DFT results

[r²SCAN] interstitial Cl in amorphous In-Zn oxide (In:Zn = 5:1), charge -1, as a chloride ion, with Cl bonded to In at 2.65 Å, In at 2.74 Å, In at 2.82 Å, In at 2.93 Å (remark: a learned potential made the glass): highest harmonic wavenumber of the defect's atoms, with the host held = 225 cm-1, Bader charge of that Cl = -0.68 e